Computed values

monoclinic C₁₀H₈Cl₂Fe [C2/c, #15]
functional: r2SCAN+rVV10
bulk over shear modulus: 1.75
longitudinal sound speed: 3.58 km/s
transverse sound speed: 2.04 km/s
mean sound speed: 2.27 km/s
Debye temperature: 309 K
minimum lattice thermal conductivity: 0.89 W/(m K)

Na2VO2(PO4) [P21/c]
functional: DFT-r2SCAN
bulk over shear modulus: 1.92
longitudinal sound speed: 4.19 km/s
transverse sound speed: 2.32 km/s
mean sound speed: 2.59 km/s
Debye temperature: 323 K
minimum lattice thermal conductivity: 0.87 W/(m K)